compound; symmetry; case; theory; result; lab value
1T-HfS2; P-3m1; +1% biaxial strain in the (0001) plane; PBE+D3(BJ); "lowest optical phonon at the zone centre (negative if imaginary) 149.9 cm⁻¹; mean electronic relative permittivity 8.750; long-wavelength refractive index (mean over directions) 2.958"; unstrained HfS2 (P-3m1): electronic permittivity = 6.2 (in the basal plane, infrared reflectivity), refractive index = 2.49
TiW; Cmmm; sheared by +3.6% between the [010] and [100] axes; DFT (PBE); lowest optical phonon at the zone centre (negative if imaginary) 144.5 cm⁻¹; -
ε-InSe; P-6m2; -1% biaxial strain in the (0001) plane; PBE+D3(BJ); lowest optical phonon at the zone centre (negative if imaginary) 19.58 cm⁻¹; -
PbVCSn; P3m1; -; PET-OMat-S (machine-learned potential); lowest optical phonon at the zone centre (negative if imaginary) 42.25 cm⁻¹; -
KTlCl2; P-3m1; -; DFT (r2SCAN); lowest optical phonon at the zone centre (negative if imaginary) 42.31 cm⁻¹; -
KAgBr2; P-3m1; +1.5% isotropic strain within the (0001) plane; PBE+D3(BJ); "lowest optical phonon at the zone centre (negative if imaginary) 57.23 cm⁻¹; mean electronic relative permittivity 3.684; long-wavelength refractive index (mean over directions) 1.919; birefringence (extraordinary less ordinary index) -0.095"; -
ZrTi3O8; Cmmm; +4.5% shear strain between [100] and [010]; r2SCAN+D3(BJ)-ATM; lowest optical phonon at the zone centre (negative if imaginary) -97.53 cm⁻¹; -
ZrSiC2; P63mc; +3% isotropic strain within the (0001) plane; DFT (PBEsol); lowest optical phonon at the zone centre (negative if imaginary) 44.25 cm⁻¹; -